Calculated properties

| compound | space group | system | theory | remark | result |
|---|---|---|---|---|---|
| Au7GaSn2Sb2 | I4/mmm | neutral Ga on the Au site (10-fold site), vs. pure elements, 24 atoms/cell | DFT (r2SCAN) | doubtful | defect formation enthalpy ΔHf -0.1 eV |
| Zr6AgIn | Pm-3 | neutral Zr monovacancy, vs. pure elements, 32 atoms/cell | DFT-PBEsol | - | defect formation enthalpy ΔHf 2.5 eV |
| Y3ScIn4(1 1 0) | P4/mmm | 12.9 Å slab | AM05 | doubtful: it includes the strain energy of another functional's geometry | surface energy per unit area 1.1 J m⁻² |
| Ba3Zn2Ge4(1 1 0) | C2/m | 8.2 Å slab | hybrid DFT (HSE06) | - | density of states within about 0.2 eV of the Fermi energy 0.400 states/eV per atom |
| MgGa5O8 | F-43m | - | DFT-PBEsol | - | E_form -2.0 eV atom⁻¹ |
| BaSr3Zn2 | C2/m | - | DFT-PBEsol | - | softest optical mode frequency at q = 0 (negative if unstable) 29.53 cm-1 |
| KNaSmNbO5(1 0 0) | P4/nmm | 11.3 Å slab | DFT-PBEsol | - | net magnetization 0.6 μB/atom |
| MoSSe | Pmmn | nanosheet, thickness of 2 layers | rVV10 | - | ionization energy 5.4 eV |